Calculated properties

Task: estimate the PET-OMAD-S+D3(BJ) (machine-learned potential) result for a neutral missing phosphorus atom (v_P) (site 1 of 4) in Al6AsNP4 (space group Pm, monoclinic) (24-atom supercell, referenced to the pure elements).
Answer: formation energy 3.12 eV

Q: What does HSE give for the HgSSeZn (110) surface (space group P2221, orthorhombic) (12.2 Å thick film)?
A: The ionization energy is 6.17 eV.

Q: What does LDA give for a freestanding sheet of ordered GaSe0.5S0.5 (space group P2/m, monoclinic) (layer count 1) (remark: doubtful)?
A: The hole mass (harmonic mean over directions) is 3.395 m_e.

Task: estimate the HISS result for the O3SnZn (010) surface (space group Pnc2, orthorhombic) (7.8 Å thick film).
Answer: electron affinity 3.80 eV

Task: estimate the r²SCAN+SOC result for substitutional zinc on the gold site (Zn_Au) (site 2 of 2) in AsAuSr (space group P-6m2, hexagonal) (1-in-12 replacement).
Answer: density of states within about 0.4 eV of the Fermi level 0.189 states/eV per atom

Q: What does PET-OMat-S (machine-learned potential) give for Zr2VCo2Cu (space group C2/m)?
A: The formation energy is -0.22 eV/atom.

Task: estimate the HSEsol result for the NiS4V2 (001) surface (space group C2/m, monoclinic) (5.2 Å thick film).
Answer: density of states within about 0.2 eV of the Fermi level 0.137 states/eV per atom

Q: What does SevenNet-0+D3(BJ) (machine-learned potential) give for the BaGd2O5Pd (101) surface (space group P4/mbm, tetragonal) (4.4 Å thick film)?
A: The surface energy is 1.27 J/m2.